* amorphous In-Ga-Zn oxide (In:Ga:Zn = 2:1:3), O atom (bonded to 2 Ga and 1 Zn; 3.74 Å from the defect) at an O vacancy holding one H (charge -1; as H on metal; the missing O was bonded to 1 In and 3 Zn; nearest metals In at 1.6 Å, Zn at 2.0 Å, Zn at 2.0 Å, Zn at 2.2 Å and Zn at 3.1 Å): LAK on r²SCAN geometries (remark: such values missed their lab check; a learned potential made the glass; it may ionize in a larger cell; metals trap two of the electrons, and in HSE06 such forms are almost never as stable as charge +1) quadrupole coupling C_Q of ¹⁷O 4.92 MHz
* amorphous Ga-Zn-O with Ga:Zn = 5:1, O atom (bonded to 2 Ga and 1 Zn; 3.28 Å from the defect) at an O vacancy holding one H (charge -1; as H on metal; the missing O was bonded to 3 Ga; nearest metals Ga at 1.8 Å, Ga at 1.8 Å, Ga at 1.9 Å, Zn at 3.6 Å and Ga at 3.6 Å): HSE06 on r²SCAN geometries (remark: such values missed their lab check; a learned potential made the glass; metals trap two of the electrons) quadrupole coupling C_Q of ¹⁷O 4.38 MHz